| Crystal | Symmetry | System | Method | Remark | Result |
|---|---|---|---|---|---|
| (010) monoclinic AlGa<sub>2</sub>BAs<sub>4</sub> surface | Cm | 9.6 Å thick | PBEsol | - | computed VBM–CBM gap 0.5 eV |
| orthorhombic NbRb<sub>3</sub>Se<sub>3</sub>Te | Cmc2<sub>1</sub> | - | LDA | - | computed VBM–CBM gap 1.6 eV |
| monoclinic Al<sub>4</sub>In<sub>2</sub>N<sub>3</sub>P<sub>3</sub> | Cm | - | PBEsol | - | enthalpy of formation -0.3 eV atom⁻¹ |
| (010) orthorhombic NiCu<sub>2</sub>O<sub>3</sub> surface | Pmmn | 9.3 Å thick | LDA | not the ground state; doubtful | total magnetic moment per atom 0.0 Bohr magnetons per atom |